## an O vacancy in amorphous In-Ga-Zn oxide (In:Ga:Zn = 1:1:2), 162-atom sample no. 4
HISS + transition-state theory with r²SCAN prefactors results
remark: a learned potential made the glass; not checked against measurements; corrected for the glass's own relaxation
log10 of the defect's diffusivity in cm²/s (charge +2, at 100 °C): -18.0
log10 of the defect's diffusivity in cm²/s (charge +2, at 200 °C): -14.6
log10 of the defect's diffusivity in cm²/s (charge +2, at 300 °C): -12.5
log10 of the defect's diffusivity in cm²/s (charge +2, at 400 °C): -11.0

## tetragonal (P42/nmc) HfO2 with La on 12.5% of the cation sites and compensating vacancies on 3.12% of the O sites, clamped to the polar phase's (111) plane at 0% biaxial strain, in its own lowest orientation, one quasi-random Hf28La4O62 cell
r²SCAN+rVV10 results
remark: this method missed its lab check; the tetragonal cell is distorted, and is tetragonal only on average; nearer to cubic than to tetragonal
energy relative to the polar Pca21 film: -14.4 meV per formula unit

## bilayer of PtSSe (Se-Pt-S from the bottom) on H-MoTe2 sliding from AbA BcA to AbA CaB stacking, sites lettered from the bottom, anions in capitals, strained to a common lattice
rev-vdW-DF2 results
remark: not checked against measurements; sensitive to the choice of valence shells
interlayer binding energy (in AbA BcA stacking): 21.23 meV/Å²
sliding barrier (out of AbA BcA stacking): 23.68 meV per unit cell
sliding barrier per area (out of AbA BcA stacking): 2.142 meV/Å²
sliding barrier (out of AbA CaB stacking): 20.68 meV per unit cell
peak interlayer shear stress (out of AbA BcA stacking): 528 MPa

## clean (110) facet of RuAl, ordered monolayer of the phosphonic acid C12H27O3P (R-PO(OH)2 → RPO3H* + ½ H2, R = dodecyl), 3.19 molecules per nm², 2 per cell
r²SCAN+rVV10 on rev-vdW-DF2 geometries results
remark: not checked against measurements; r2SCAN+rVV10's magnetism here may be an artefact
reaction energy per molecule (from the uncoated surface and the gas, negative if favourable): -3.00 eV
work function of the uncoated surface: 4.82 eV

## zinc-blende CdS in F-43m, iron in an interstitial position
hybrid DFT (HSE06) results
remark: a lower state may be missing; less sure for a partly filled d or f shell; this method missed its lab check
transition level above valence band (+2/+1): 1.79 eV
transition level below conduction band (+2/+1): 0.32 eV

## diamond cubic Si in Fd-3m, Al on Si's site next to Au on Si's site, charge 0, spin 1, about C3v symmetry, nucleus: Si with 3 Si at 2.34 to 2.36 Å and 1 Au at 2.42 Å, 2.42 Å from the atom with the most spin, mean of 3 alike
r²SCAN on HSE06 geometries results
remark: the ground state is unsure
net spin on the atom (in its Voronoi cell): 0.225 electrons

## Ru in P63/mmc, randomly placed Ar atoms on Ru sites, 6.2 per 100 lattice sites
DFT (PBEsol) results
root-mean-square displacement of the atoms from their lattice sites: 0.13 Å
largest principal strain against the perfect crystal at equal volume (in any cell, uncertain by up to 2 points): 0.7 %

## Co in Fm-3m, P trapped at a vacancy, ferromagnetic, P next to 12 Co
r²SCAN on rescaled RPBE geometries results
remark: not checked against measurements; this functional tends to overestimate metals' moments
binding energy of interstitial P to the vacancy (positive if they attract, without zero-point energy): 4.54 eV
binding energy of interstitial P to the vacancy (positive if they attract, with zero-point energy from RPBE): 4.59 eV

## bare Ge(100), with buckled dimers (p(2×2)), Zr atom (in C9H17N2Zr; bonded to 2 N and 5 C, and to Ge of the surface) of the adsorbed product of the step ZrCp(NMe2)3 → Zr(C5H5)(NMe2)2* + NMe2*, coverage 0.78 per nm²
r²SCAN ΔSCF on r²SCAN+rVV10 geometries results
remark: its lab check passed, but had no case like this; its calibration, in a metal, may not carry over; the product may have lower forms; less sure, as electrons probably drifted into a level that the hole pulls down; less sure for a transition metal in a compound
core-level Zr 3d5/2 binding energy (from the vacuum level of the adsorbate-free surface, calibrated to one measured line): 185.56 eV

## zircon (ZrSiO4), silicon–oxygen divacancy, charge -1, spin 1/2, about C1 symmetry, nucleus: O with 2 Zr at 2.07 to 2.15 Å and 1 O at 2.23 Å, with the most spin
r²SCAN on HSE06 geometries results
remark: this charge is never the stable one
quadrupole coupling eQVzz/h of ¹⁷O: -14.2 MHz
net spin on the atom (in its Voronoi cell): 0.846 electrons

## reaction Rh(acac)(cod)* + O* → Rh(cyclo[CH2CH2CHCHCH2CHCHCH])(acac)* + OH* on Rh(111) precovered with 7.6 O per nm², 1.57 nm² cell, acac: acetylacetonate, cod: 1,5-cyclooctadiene
rev-vdW-DF2 results
remark: this method missed its lab check on clean surfaces' barriers; the layer has a lower arrangement that the search missed; the layer rearranges into a higher form than its reference, and a lower one may exist; the search may have missed a lower arrangement of the layer; the clean surface's cell may differ in width; it binds differently on the clean surface
energy of the transition state less that on the clean surface, both relative to the gas: 2.03 eV

## 4H-SiC in P63mc, carbon self-interstitial complexed with phosphorus at the carbon position, on the hexagonal site of C, net spin 0 μB at charge +1 and 1 μB at charge 0
hybrid DFT (HSE06) results
remark: may be a broken-symmetry spin state; it has rearranged away from the named sites; such values missed their lab check
emission width at 0 K (hole capture at charge 0): 0.33 eV

## W in Im-3m, step along [010] on the (100) surface, unreconstructed, one layer high, from the vicinal (501) surface with terraces 7.9 Å wide
r²SCAN+rVV10 on rescaled PBEsol geometries results
remark: such dipoles came out smaller than the few measured ones
step dipole moment per period (positive if it lowers the work function): 0.069 D

## GaAl7N8 in Cm, rhenium at the aluminum position, an ordered alloy, on the 4b site with 4 N neighbours at a mean 1.89 Å
DFT (r2SCAN) results
remark: the spin is unsure
unpaired electrons (charge -2): 0.0
local moment on the Re atom (charge +3, in its PAW sphere): 0.74 μB
local moment on the Re atom (charge +2, in its PAW sphere): 1.51 μB
local moment on the Re atom (charge +1, in its PAW sphere): 0.80 μB
local moment on the Re atom (charge -1, in its PAW sphere): 3.40 μB

## rhombohedral BaTiO3, zinc at the titanium position
r²SCAN with HSE06 band edges results
remark: the host's gap is unsure; the carriers probably lie mostly on the host's atoms
transition level above valence band (0/-2): 0.70 eV
transition level below conduction band (0/-2): 3.26 eV

## a-WO3, reaction W-O + HBr → W-Br + H-O of one molecule with one W-O bond, at one 1.7 Å bond picked for a low transition state, with the attacked W bonded to 4 O, and the leaving O to 1 W, before the molecule comes
r²SCAN+rVV10 results
remark: a learned potential made the glass; its cells are open ones, with large voids
Bader charge of the attacked W: 2.91 e
Bader charge of the leaving O: -0.82 e

## TiSi in Pnma, lithium diffusing by the vacancy mechanism, on Si's site, paired with a vacancy of Si, axes b < c < a, rich limits set by the pure elements or spontaneous vacancies, ignoring other compounds
optB86b-vdW on r²SCAN geometries results
remark: the same calculation in r2SCAN missed its lab check; diffusion in real samples may be far faster
activation energy of diffusion with equilibrium vacancies (Ti-rich): 3.59 eV
activation energy of diffusion with equilibrium vacancies (Si-rich): 5.14 eV

## amorphous In-Ga-O with In:Ga = 3:1, O atom (bonded to 4 In; 3.74 Å from the defect) at an O vacancy (charge 0; the missing O was bonded to 3 In; nearest metals In at 1.6 Å, In at 2.2 Å, In at 2.6 Å, In at 2.8 Å and Ga at 3.0 Å)
LAK on r²SCAN geometries results
remark: such values missed their lab check; a learned potential made the glass
quadrupole coupling C_Q of ¹⁷O: 2.26 MHz

## GaAs in F-43m, B on Ga's site at the As core of the 90° Shockley partial, Burgers vector 1/6⟨112⟩, line along ⟨110⟩, glide plane (111), core structure: glide set, with the double-period reconstruction, one defect per 16.0 Å of line
HSE06 on r²SCAN geometries results
remark: the same calculation in r2SCAN missed its lab check in Si
binding energy to the dislocation (positive if they attract, Fermi level 0.25 eV above the valence band): 0.43 eV
binding energy to the dislocation (positive if they attract, Fermi level 1.11 eV above the valence band): 0.93 eV

## bare GaN(10-10), surface N atom (bonded to 3 Ga, and to Ga of the adsorbate; level with the adsorbate-free surface's top heavy atom) beside intact adsorbed GaMe3, coverage 1.01 per nm²
HSE06 ΔSCF on r²SCAN+rVV10 geometries results
remark: its lab check passed, but had no case like this; at best metastable, as a reacted form is lower
core-level N 1s binding energy (from the vacuum level of the adsorbate-free surface, calibrated to one measured line): 401.63 eV
core-level N 1s binding-energy shift (relative to the substrate's own line): -0.16 eV

## tin on the zinc site near the interface of a-Al2O3 on a-InGaZn4O7, 1.4 Å into the amorphous InGaZn4O7 from interface 2, at a site bonded to 4 O
hybrid DFT (HSE06) results
remark: one site in one model; a metastable level; the glass itself may hold the carrier; this method missed its lab check
transition level above valence band of amorphous InGaZn4O7 (+1/0): 1.76 eV
transition level below conduction band of amorphous InGaZn4O7 (+1/0): 0.71 eV
transition level above valence band of amorphous Al2O3 (+1/0): 1.90 eV
transition level below conduction band of amorphous Al2O3 (+1/0): 3.54 eV

## amorphous Si40O70 (SiOₓ, x = 1.75), reaction Si-Si + NH3 → Si-NH2 + H-Si of one molecule with one Si-Si bond, at one 2.3 Å bond picked for a low product, with the attacked Si bonded to 3 O and 1 Si, and the leaving Si to 3 O and 1 Si at angles of 110°, 110° and 111° to the bond
r²SCAN+rVV10 results
remark: the glass is a bond-switching model
theoretical gap of the cell at Γ (before the molecule comes): 4.66 eV
theoretical gap of the cell at Γ (with the molecule beside it, before it reacts): 4.60 eV
theoretical gap of the cell at Γ (at the transition state): 4.61 eV
theoretical gap of the cell at Γ (in the product): 4.57 eV

## amorphous Ga-Zn oxide (Ga:Zn = 1:2), O atom (bonded to 1 Ga and 2 Zn; 3.17 Å from the defect) at an O vacancy holding two H (charge +2; as one H on metal and a hydroxyl; the missing O was bonded to 1 Ga and 3 Zn; nearest metals Ga at 1.7 Å, Zn at 2.3 Å, Zn at 2.8 Å, Zn at 3.0 Å and Zn at 3.4 Å)
DFT (r2SCAN) results
remark: such values missed their lab check; a learned potential made the glass
quadrupole coupling C_Q of ¹⁷O: 4.35 MHz
field-gradient asymmetry η: 0.29

## SiMe3(NHSiMe3) adsorbed on bare bixbyite Y2O3(111), coverage 0.52 per nm², intact
r²SCAN+rVV10 results
deformation energy of the surface: 0.07 eV
deformation energy of the adsorbate: 0.18 eV
interaction energy of the deformed adsorbate and surface: -1.83 eV
nonlocal dispersion term of the adsorption energy: -0.66 eV

## amorphous In-Zn-O with In:Zn = 1:5, Zn atom (neighbours O at 1.94, 1.96 and 2.03 Å; H at 1.70 Å; nearest metal Zn at 3.00 Å; 1.7 Å from the defect) at an O vacancy holding one H (charge -1; as H on metal; the missing O was bonded to 2 In and 2 Zn; nearest metals Zn at 1.8 Å, In at 2.3 Å, In at 2.4 Å, Zn at 2.7 Å and Zn at 3.6 Å)
DFT (r2SCAN) results
remark: such values missed their lab check; a learned potential made the glass; it may ionize in a larger cell; metals trap two of the electrons, and in HSE06 such forms are almost never as stable as charge +1
quadrupole coupling C_Q of ⁶⁷Zn: 12.8 MHz
field-gradient asymmetry η: 0.64

## organosilicate glass (SiCOH) with CH3/Si = 1 (Si22C22O33H66 model), reaction Si-O + H2S → Si-SH + H-O of one molecule with one Si-O bond, at one 1.63 Å bond picked for a low transition state, with the attacked Si bonded to 3 O and 1 C, and the leaving O to 2 Si at an angle of 132° to the bond
r²SCAN on r²SCAN+rVV10 geometries results
remark: barely checked against measurements; the glass is a bond-switching model; probably about 0.2 eV too low, to judge by coupled cluster on molecules
transition-state energy (relative to the free gas and the empty glass): 1.66 eV
activation barrier (from the molecule's lowest state beside the bond): 1.79 eV

## one Pb atom on free-standing monolayer 1H-MoTe2 with one Mo vacancy
rev-vdW-DF2 on r²SCAN+rVV10 geometries results
remark: not checked against measurements; leaving the opening costs more
barrier to pass through the sheet from its deepest site: 1.60 eV

## gaseous AsH2(OH), name: hydroxyarsine
G0W0@ωB97X-D3(BJ)//ωB97X-D3(BJ) results
binding energy of occupied level 1 (counted from the highest, with levels of like energy grouped): 10.5 eV
binding energy of occupied level 2 (counted from the highest, with levels of like energy grouped): 11.5 eV
binding energy of occupied level 3 (counted from the highest, with levels of like energy grouped): 13.1 eV
binding energy of occupied level 4 (counted from the highest, with levels of like energy grouped): 14.0 eV
binding energy of occupied level 5 (counted from the highest, with levels of like energy grouped): 16.9 eV

## low-cristobalite SiO2(101) (single-silanol coverage: 4.9 nm⁻²), band of the umbrella of CH3 bonded to Si (3 modes per cell) at the reacting site before the step O-SiMe3* + ZrCp(NMe2)3 → O-Zr(C5H5)(NMe2)2* + SiMe3(NMe2) (earlier: SiMe3(NMe2) binds at O-H and loses NMe2 as HNMe2), 1.6 nm² cell
rev-vdW-DF2 results
remark: not checked against measurements
infrared intensity (per cell, field normal to the surface): 17 km/mol

## amorphous HfO2 between TaN(001) electrodes with 4.8 more O per nm², Ta atom (bonded to 2 O at 1.97 to 2.10 Å and 4 N at 2.00 to 2.16 Å; bonded to the added N; 0.6 Å outside the electrode's outer plane) at interstitial N (1.6 Å into the amorphous HfO2 from the electrode's outer plane) in a stack
LAK ΔSCF on r²SCAN geometries results
remark: atoms' shifts narrowly missed their lab check; one small model of the interface; the stack has a lower, rebuilt form; includes a wider rearrangement of the stack
difference of the Ta 4f binding energy from that of gaseous TaF5 (the solid's counted from the Fermi level, and the gas's from the vacuum level): -11.01 eV
core-level Ta 4f binding-energy shift (relative to the mean line inside the electrode without the defect): 0.77 eV

## isolated slab with 8 metal-atom layers built from bulk ferroelectric Pca21 Hf0.5Zr0.5O2 in the (011) orientation, polar axis c, Hf and Zr in alternate planes, 1×2 cell, with 3 × (OH⁻ added on the positive face and H⁺ added on the negative face) per 75 Å² cell
r²SCAN+rVV10 results
remark: not checked against measurements; includes the effect of the field from its faces' net charge; the bare film is only metastable; it may have no barrier to the lower form; only metastable
energy change from the bare film (per pair of charges put on the faces, taking up H2O, negative if favorable): -2.677 eV

## bare rutile TiO2(110), ordered monolayer of the sulfonic acid C10H5F17O3S (R-SO3H → RSO3* + H*, R = 1H,1H,2H,2H-perfluorodecyl, H* on a surface anion), 2.61 molecules per nm², 1 per cell
rev-vdW-DF2 results
remark: sensitive to the slab's thickness
number of gauche bonds in the tails: 0 per cell
mean number of bonds to the surface: 2 per molecule
mean bond length from the molecule's O to the surface's Ti: 2.14 Å